Calculated properties

At the SevenNet-0+D3(BJ) (machine-learned potential) level, the (110) CsBr₂ surface [I4/mmm, no. 139] (slab thickness = 3.4 Å) shows a specific surface energy of 0.12 J m⁻².